First-principles data

Compound & Space group & Case & Functional & Remark & Ionization energy [eV] \\
\hline
Ge4SSe2Te & Pm & sheet, 2 layers & r²SCAN+rVV10+SOC & doubtful & 4.8 \\
HfSnSSe3 & Pm & sheet, 1 layer & MS-B86bl & - & 6.0 \\
Cd$_5$S$_2$Te$_3$ & Imm2 & (100) slab, 6.6-Å-thick slab & HISS & - & 6.3 \\
SnGe2 & I-4m2 & (100) surface, 8.4 Å film, hydrogen-capped & r²SCAN & - & 4.5 \\
Mg$_2$Cd$_2$S$_3$Se & Cm & (010) slab, 4.1-Å-thick slab & LDA & - & 6.4 \\
Mn$_2$SnF$_6$ & P$\bar{3}$1m & (11$\bar{2}$0) slab, 11.1-Å-thick slab & LDA & - & 5.3 \\
ReTe$_2$ & - & neutral vacant Te site (site 2 of 4) in a sheet, 36-atom supercell & r²SCAN & doubtful & 4.6 \\
Zn$_3$SeTe$_2$ & Cc & (010) slab, 18.8-Å-thick slab & HSE & - & 5.8 \\
SrTeO$_4$ & P2/c & (010) slab, 12.1-Å-thick slab & HISS+SOC & - & 7.3 \\
NiSiSe & - & thin (100)-oriented layer, slab thickness of about 8 Å & HISS+SOC & - & 5.0 \\
CdSnZnO$_3$ & P2$_1$/m & (010) slab, 6.6-Å-thick slab & LDA & - & 5.1 \\
RbBeI$_3$ & C2/m & (001) slab, 18.0-Å-thick slab & GGA-PBEsol & - & 5.7 \\